Ni(110) grown on Cu(110), fit 3
functional: r2SCAN+rVV10
work of separation: 4.82 J/m²
shortest distance across: 2.43 Å
contact potential: -0.210 eV

TiAl3(001) grown on SnF3(100)
functional: r2SCAN+rVV10
remark: this method failed a lab check: work of separation
work of separation: 1.50 J/m²